GGA-PBEsol run on MgMoSe4 in P2/c finished: DOS within ~0.4 eV of E_F = 0.467 states/eV per atom
r²SCAN run on W2Mo2CrC5 in Cm finished: DOS within ~0.4 eV of E_F = 0.221 states/eV per atom, energy relative to the Amm2 ordering with 25% unlike pairs = -6.384 meV atom⁻¹